## underdense amorphous InGaZnO₄ of density 5.53 g/cm³, Zn atom (neighbours O at 1.90, 1.98 and 2.05 Å; H at 1.63 Å; nearest metal In at 3.26 Å; 1.63 Å from the defect) at an O vacancy holding two H (charge 0; as two H on metals; the missing O was bonded to 1 In, 1 Ga and 1 Zn; nearest metals Zn at 2.6 Å, In at 2.6 Å, Ga at 2.7 Å, Zn at 2.9 Å and Zn at 3.2 Å)
LAK on r2SCAN geometries results
remark: such values missed their lab check; a learned potential made the glass
zinc-67 quadrupolar coupling C_Q: -15.0 MHz
quadrupolar asymmetry parameter ηQ: 0.86